First-principles data

## Y4Pd3Au (Pmm2)
r²SCAN results
electric field gradient (EFG) V<sub>zz</sub> at gold nuclei: -18.0 ×10²¹ V/m²
Au quadrupolar asymmetry parameter η<sub>Q</sub>: 0.78
absolute value of the nuclear quadrupole coupling constant of gold: 239 MHz
position of the highest-frequency peak in the gold NQR spectrum: 131 MHz

## YbRuIrSi<sub>2</sub> (I-4m2)
r²SCAN results
electric field gradient (EFG) V<sub>zz</sub> at ruthenium nuclei: 2.78 ×10²¹ V/m²
absolute value of the nuclear quadrupole coupling constant of ruthenium: 30.9 MHz
position of the highest-frequency peak in the ruthenium NQR spectrum: 9.28 MHz
electric field gradient (EFG) V<sub>zz</sub> at iridium nuclei: 14.2 ×10²¹ V/m²
Ir quadrupolar asymmetry parameter η<sub>Q</sub>: 0.00

## Ag<sub>4</sub>AuSn (Amm2)
r²SCAN results
electric field gradient (EFG) V<sub>zz</sub> at gold nuclei: 2.44 ×10²¹ V/m²
Au quadrupolar asymmetry parameter η<sub>Q</sub>: 0.97
absolute value of the nuclear quadrupole coupling constant of gold: 32.2 MHz
position of the highest-frequency peak in the gold NQR spectrum: 18.5 MHz

## Ag<sub>5</sub>Au<sub>2</sub>Ge (Pbam)
r²SCAN results
electric field gradient (EFG) V<sub>zz</sub> at gold nuclei: -4.68 ×10²¹ V/m²
Au quadrupolar asymmetry parameter η<sub>Q</sub>: 0.24
absolute value of the nuclear quadrupole coupling constant of gold: 61.9 MHz
position of the highest-frequency peak in the gold NQR spectrum: 31.3 MHz

## Sr3Pt2Au2Ge4 (Immm)
r²SCAN results
electric field gradient (EFG) V<sub>zz</sub> at platinum nuclei: 11.4 ×10²¹ V/m²
Pt quadrupolar asymmetry parameter η<sub>Q</sub>: 0.07
electric field gradient (EFG) V<sub>zz</sub> at gold nuclei: 35.9 ×10²¹ V/m²
Au quadrupolar asymmetry parameter η<sub>Q</sub>: 0.31
absolute value of the nuclear quadrupole coupling constant of gold: 474 MHz
position of the highest-frequency peak in the gold NQR spectrum: 241 MHz

## K<sub>3</sub>Ag<sub>3</sub>HgCl<sub>8</sub> (R-3m)
r²SCAN+rVV10 results
electric field gradient (EFG) V<sub>zz</sub> at mercury nuclei: 4.48 ×10²¹ V/m²
Hg quadrupolar asymmetry parameter η<sub>Q</sub>: 0.00
absolute value of the nuclear quadrupole coupling constant of mercury: 41.9 MHz
position of the highest-frequency peak in the mercury NQR spectrum: 21.0 MHz

## Zr<sub>4</sub>AuC<sub>2</sub>P (P-6m2)
r²SCAN results
electric field gradient (EFG) V<sub>zz</sub> at gold nuclei: -21.4 ×10²¹ V/m²
Au quadrupolar asymmetry parameter η<sub>Q</sub>: 0.00
absolute value of the nuclear quadrupole coupling constant of gold: 283 MHz
position of the highest-frequency peak in the gold NQR spectrum: 141 MHz
electric field gradient (EFG) V<sub>zz</sub> at carbon nuclei: 0.08 ×10²¹ V/m²

## KHg(OCN)<sub>3</sub> (Pnma)
r²SCAN results
electric field gradient (EFG) V<sub>zz</sub> at mercury nuclei: -47.0 ×10²¹ V/m²
Hg quadrupolar asymmetry parameter η<sub>Q</sub>: 0.24

## Ba<sub>8</sub>In<sub>2</sub>Si (C2/m)
r²SCAN results
electric field gradient (EFG) V<sub>zz</sub> at indium nuclei: -9.19 ×10²¹ V/m²
In quadrupolar asymmetry parameter η<sub>Q</sub>: 0.56
absolute value of the nuclear quadrupole coupling constant of indium: 172 MHz
position of the highest-frequency peak in the indium NQR spectrum: 27.8 MHz
electric field gradient (EFG) V<sub>zz</sub> at silicon nuclei: -1.81 ×10²¹ V/m²
Si quadrupolar asymmetry parameter η<sub>Q</sub>: 0.27

## Ni<sub>2</sub>Pt (Pnma)
r²SCAN results
electric field gradient (EFG) V<sub>zz</sub> at platinum nuclei: 3.83 ×10²¹ V/m²
Pt quadrupolar asymmetry parameter η<sub>Q</sub>: 0.06

## SrAu<sub>2</sub>Ga<sub>5</sub> (Immm)
r²SCAN results
electric field gradient (EFG) V<sub>zz</sub> at gold nuclei: 8.48 ×10²¹ V/m²
Au quadrupolar asymmetry parameter η<sub>Q</sub>: 0.30

## Ni<sub>2</sub>AuZn<sub>4</sub> (I4/mmm)
r²SCAN results
electric field gradient (EFG) V<sub>zz</sub> at gold nuclei: 19.6 ×10²¹ V/m²
Au quadrupolar asymmetry parameter η<sub>Q</sub>: 0.00

## BaLa<sub>2</sub>O<sub>2</sub> (I4/mmm)
r²SCAN+rVV10 results
electric field gradient (EFG) V<sub>zz</sub> at barium nuclei: -5.53 ×10²¹ V/m²
Ba quadrupolar asymmetry parameter η<sub>Q</sub>: 0.00
absolute value of the nuclear quadrupole coupling constant of barium: 31.5 MHz
position of the highest-frequency peak in the barium NQR spectrum: 15.8 MHz
electric field gradient (EFG) V<sub>zz</sub> at lanthanum nuclei: 5.73 ×10²¹ V/m²
La quadrupolar asymmetry parameter η<sub>Q</sub>: 0.00

## Hf<sub>4</sub>Co<sub>2</sub>IrCu (R-3m)
r²SCAN results
electric field gradient (EFG) V<sub>zz</sub> at iridium nuclei: -1.54 ×10²¹ V/m²
Ir quadrupolar asymmetry parameter η<sub>Q</sub>: 0.00

## Mg2Pt2In (C2/c)
r²SCAN results
electric field gradient (EFG) V<sub>zz</sub> at platinum nuclei: -29.1 ×10²¹ V/m²
Pt quadrupolar asymmetry parameter η<sub>Q</sub>: 0.52

## Ba<sub>2</sub>AuP<sub>2</sub> (C2/m)
r²SCAN+rVV10 results
electric field gradient (EFG) V<sub>zz</sub> at gold nuclei: 51.9 ×10²¹ V/m²
Au quadrupolar asymmetry parameter η<sub>Q</sub>: 0.20
absolute value of the nuclear quadrupole coupling constant of gold: 687 MHz
position of the highest-frequency peak in the gold NQR spectrum: 346 MHz

## Sc<sub>3</sub>IrGe<sub>3</sub> (Cmcm)
r²SCAN results
electric field gradient (EFG) V<sub>zz</sub> at iridium nuclei: 9.79 ×10²¹ V/m²
Ir quadrupolar asymmetry parameter η<sub>Q</sub>: 0.53
absolute value of the nuclear quadrupole coupling constant of iridium: 193 MHz
position of the highest-frequency peak in the iridium NQR spectrum: 101 MHz

## Ti<sub>2</sub>Mn<sub>2</sub>Ir<sub>2</sub>GeSi (P-4m2)
r²SCAN results
electric field gradient (EFG) V<sub>zz</sub> at manganese nuclei: -0.064 ×10²¹ V/m²
Mn quadrupolar asymmetry parameter η<sub>Q</sub>: 0.47
absolute value of the nuclear quadrupole coupling constant of manganese: 0.510 MHz
position of the highest-frequency peak in the manganese NQR spectrum: 0.147 MHz
electric field gradient (EFG) V<sub>zz</sub> at iridium nuclei: -2.89 ×10²¹ V/m²
Ir quadrupolar asymmetry parameter η<sub>Q</sub>: 0.74

## Ba<sub>6</sub>PdAu<sub>2</sub> (Pnnm)
r²SCAN results
electric field gradient (EFG) V<sub>zz</sub> at gold nuclei: 4.78 ×10²¹ V/m²
Au quadrupolar asymmetry parameter η<sub>Q</sub>: 0.70
absolute value of the nuclear quadrupole coupling constant of gold: 63.2 MHz
position of the highest-frequency peak in the gold NQR spectrum: 34.1 MHz

## Ta<sub>2</sub>MoPt (P4/mmm)
r²SCAN results
electric field gradient (EFG) V<sub>zz</sub> at platinum nuclei: 5.83 ×10²¹ V/m²
Pt quadrupolar asymmetry parameter η<sub>Q</sub>: 0.00

## Zr<sub>2</sub>IrAl<sub>8</sub> (P4/mmm)
r²SCAN results
electric field gradient (EFG) V<sub>zz</sub> at iridium nuclei: 12.5 ×10²¹ V/m²
Ir quadrupolar asymmetry parameter η<sub>Q</sub>: 0.00
absolute value of the nuclear quadrupole coupling constant of iridium: 246 MHz
position of the highest-frequency peak in the iridium NQR spectrum: 123 MHz

## Tl<sub>2</sub>HgUBr<sub>6</sub> (P1)
r²SCAN+U results
electric field gradient (EFG) V<sub>zz</sub> at mercury nuclei: -2.36 ×10²¹ V/m²
Hg quadrupolar asymmetry parameter η<sub>Q</sub>: 0.47
absolute value of the nuclear quadrupole coupling constant of mercury: 22.1 MHz
position of the highest-frequency peak in the mercury NQR spectrum: 11.4 MHz

## PtZnAl (Cmcm)
r²SCAN results
electric field gradient (EFG) V<sub>zz</sub> at platinum nuclei: -3.94 ×10²¹ V/m²
Pt quadrupolar asymmetry parameter η<sub>Q</sub>: 0.02

## MgPdAuZn (Pmmm)
r²SCAN results
electric field gradient (EFG) V<sub>zz</sub> at gold nuclei: 13.6 ×10²¹ V/m²
Au quadrupolar asymmetry parameter η<sub>Q</sub>: 0.33
absolute value of the nuclear quadrupole coupling constant of gold: 180 MHz
position of the highest-frequency peak in the gold NQR spectrum: 91.5 MHz

## Pt<sub>3</sub>Bi<sub>4</sub>Te<sub>2</sub> (P31m)
r²SCAN+rVV10 results
electric field gradient (EFG) V<sub>zz</sub> at platinum nuclei: 10.1 ×10²¹ V/m²
Pt quadrupolar asymmetry parameter η<sub>Q</sub>: 0.30

## Tl3Hg2PaSe6 (C2/m)
r²SCAN+rVV10 results
electric field gradient (EFG) V<sub>zz</sub> at mercury nuclei: -45.3 ×10²¹ V/m²
Hg quadrupolar asymmetry parameter η<sub>Q</sub>: 0.01
absolute value of the nuclear quadrupole coupling constant of mercury: 424 MHz
position of the highest-frequency peak in the mercury NQR spectrum: 212 MHz
Pa quadrupolar asymmetry parameter η<sub>Q</sub>: 0.23

## RhIr (I4<sub>1</sub>/amd)
r²SCAN results
electric field gradient (EFG) V<sub>zz</sub> at rhodium nuclei: 0.06 ×10²¹ V/m²
electric field gradient (EFG) V<sub>zz</sub> at iridium nuclei: -1.39 ×10²¹ V/m²
Ir quadrupolar asymmetry parameter η<sub>Q</sub>: 0.00
absolute value of the nuclear quadrupole coupling constant of iridium: 27.4 MHz
position of the highest-frequency peak in the iridium NQR spectrum: 13.7 MHz

## AgAuZn<sub>4</sub> (C2/m)
r²SCAN results
electric field gradient (EFG) V<sub>zz</sub> at gold nuclei: -9.16 ×10²¹ V/m²
Au quadrupolar asymmetry parameter η<sub>Q</sub>: 0.28
absolute value of the nuclear quadrupole coupling constant of gold: 121 MHz
position of the highest-frequency peak in the gold NQR spectrum: 61.4 MHz

## Y<sub>3</sub>Os<sub>4</sub>Ge<sub>13</sub> (Pm-3n)
r²SCAN results
electric field gradient (EFG) V<sub>zz</sub> at osmium nuclei: 3.97 ×10²¹ V/m²
Os quadrupolar asymmetry parameter η<sub>Q</sub>: 0.00
absolute value of the nuclear quadrupole coupling constant of osmium: 82.5 MHz
position of the highest-frequency peak in the osmium NQR spectrum: 41.2 MHz

## LaPtGa<sub>4</sub> (Cmcm)
r²SCAN results
electric field gradient (EFG) V<sub>zz</sub> at platinum nuclei: 5.71 ×10²¹ V/m²
Pt quadrupolar asymmetry parameter η<sub>Q</sub>: 0.50

## tetracarbonyldichloroosmium(II) (OsC<sub>4</sub>O<sub>4</sub>Cl<sub>2</sub>) (C2/c)
r²SCAN+rVV10 results
electric field gradient (EFG) V<sub>zz</sub> at osmium nuclei: -15.9 ×10²¹ V/m²
Os quadrupolar asymmetry parameter η<sub>Q</sub>: 0.20
absolute value of the nuclear quadrupole coupling constant of osmium: 330 MHz
position of the highest-frequency peak in the osmium NQR spectrum: 166 MHz

## Ca<sub>2</sub>RhPt<sub>3</sub>Ge<sub>4</sub> (P-4m2)
r²SCAN results
electric field gradient (EFG) V<sub>zz</sub> at rhodium nuclei: -1.45 ×10²¹ V/m²